{"compound": "gaseous SbHBr2", "system": "name: dibromohydridoantimony", "method": "binary-encounter-Bethe (BEB) theory on Hartree-Fock orbitals with an ωB97M-V threshold", "remark": "not checked against measurements", "electron-impact ionization rate coefficient (Maxwellian electrons, kT = 2 eV) [m³/s]": 4.3e-16, "electron-impact ionization rate coefficient (Maxwellian electrons, kT = 3 eV) [m³/s]": 3.5e-15, "electron-impact ionization rate coefficient (Maxwellian electrons, kT = 5 eV) [m³/s]": 2.2e-14, "electron-impact ionization rate coefficient (Maxwellian electrons, kT = 10 eV) [m³/s]": 1e-13}
{"compound": "gaseous AlI3", "system": "name: aluminium triiodide", "method": "binary-encounter-Bethe (BEB) theory on Hartree-Fock orbitals with an ωB97M-V threshold", "remark": "not checked against measurements", "electron-impact ionization rate coefficient (Maxwellian electrons, kT = 2 eV) [m³/s]": 7.9e-16, "electron-impact ionization rate coefficient (Maxwellian electrons, kT = 3 eV) [m³/s]": 6.2e-15, "electron-impact ionization rate coefficient (Maxwellian electrons, kT = 5 eV) [m³/s]": 3.6e-14, "electron-impact ionization rate coefficient (Maxwellian electrons, kT = 10 eV) [m³/s]": 1.6e-13}
{"compound": "gaseous Ti(vinyl)Cl3", "system": "name: trichloro(vinyl)titanium", "method": "binary-encounter-Bethe (BEB) theory on Hartree-Fock orbitals with an ωB97M-V threshold", "remark": "not checked against measurements; Hartree-Fock's electronic state may differ from DFT's", "electron-impact ionization rate coefficient (Maxwellian electrons, kT = 2 eV) [m³/s]": 2.3e-16, "electron-impact ionization rate coefficient (Maxwellian electrons, kT = 3 eV) [m³/s]": 2.4e-15, "electron-impact ionization rate coefficient (Maxwellian electrons, kT = 5 eV) [m³/s]": 1.9e-14, "electron-impact ionization rate coefficient (Maxwellian electrons, kT = 10 eV) [m³/s]": 1.1e-13}
{"compound": "gaseous GaMe3(CO)", "system": "name: carbonyltrimethylgallium", "method": "binary-encounter-Bethe (BEB) theory on Hartree-Fock orbitals with an ωB97M-V threshold", "remark": "not checked against measurements", "electron-impact ionization rate coefficient (Maxwellian electrons, kT = 2 eV) [m³/s]": 3.9e-16, "electron-impact ionization rate coefficient (Maxwellian electrons, kT = 3 eV) [m³/s]": 3e-15, "electron-impact ionization rate coefficient (Maxwellian electrons, kT = 5 eV) [m³/s]": 1.9e-14, "electron-impact ionization rate coefficient (Maxwellian electrons, kT = 10 eV) [m³/s]": 9.9e-14}
{"compound": "gaseous MoO2(NEt2)", "system": "name: (diethylamido)dioxomolybdenum", "method": "binary-encounter-Bethe (BEB) theory on Hartree-Fock orbitals with an ωB97M-V threshold", "remark": "not checked against measurements; Hartree-Fock's electronic state may differ from DFT's", "electron-impact ionization rate coefficient (Maxwellian electrons, kT = 2 eV) [m³/s]": 3.1e-16, "electron-impact ionization rate coefficient (Maxwellian electrons, kT = 3 eV) [m³/s]": 2.6e-15, "electron-impact ionization rate coefficient (Maxwellian electrons, kT = 5 eV) [m³/s]": 1.9e-14, "electron-impact ionization rate coefficient (Maxwellian electrons, kT = 10 eV) [m³/s]": 1.1e-13}
{"compound": "gaseous AsH2(OEt)", "system": "name: ethoxyarsine", "method": "binary-encounter-Bethe (BEB) theory on Hartree-Fock orbitals with an ωB97M-V threshold", "remark": "not checked against measurements", "electron-impact ionization rate coefficient (Maxwellian electrons, kT = 2 eV) [m³/s]": 2.2e-16, "electron-impact ionization rate coefficient (Maxwellian electrons, kT = 3 eV) [m³/s]": 1.9e-15, "electron-impact ionization rate coefficient (Maxwellian electrons, kT = 5 eV) [m³/s]": 1.3e-14, "electron-impact ionization rate coefficient (Maxwellian electrons, kT = 10 eV) [m³/s]": 7.3e-14}
{"compound": "gaseous TeF5", "system": "name: tellurium pentafluoride", "method": "binary-encounter-Bethe (BEB) theory on Hartree-Fock orbitals with an ωB97M-V threshold", "remark": "not checked against measurements", "electron-impact ionization rate coefficient (Maxwellian electrons, kT = 2 eV) [m³/s]": 1.4e-17, "electron-impact ionization rate coefficient (Maxwellian electrons, kT = 3 eV) [m³/s]": 2.1e-16, "electron-impact ionization rate coefficient (Maxwellian electrons, kT = 5 eV) [m³/s]": 2.7e-15, "electron-impact ionization rate coefficient (Maxwellian electrons, kT = 10 eV) [m³/s]": 2.5e-14}
{"compound": "gaseous Hf(NEt2)2", "system": "name: bis(diethylamido)hafnium", "method": "binary-encounter-Bethe (BEB) theory on Hartree-Fock orbitals with an ωB97M-V threshold", "remark": "not checked against measurements; Hartree-Fock's electronic state may differ from DFT's", "electron-impact ionization rate coefficient (Maxwellian electrons, kT = 2 eV) [m³/s]": 3.3e-15, "electron-impact ionization rate coefficient (Maxwellian electrons, kT = 3 eV) [m³/s]": 1.4e-14, "electron-impact ionization rate coefficient (Maxwellian electrons, kT = 5 eV) [m³/s]": 5.9e-14, "electron-impact ionization rate coefficient (Maxwellian electrons, kT = 10 eV) [m³/s]": 2.4e-13}